Ni₂Co₄PdPt₅ (Imm2) by PET-OMat-S (machine-learned potential) => mean atomic volume 13.4 Å³/atom
Sc2Rh4ZnGa (P4/mmm), neutral Ga vacancy, 32-atom cell, from the pure elements by r²SCAN => defect formation energy 4.03 eV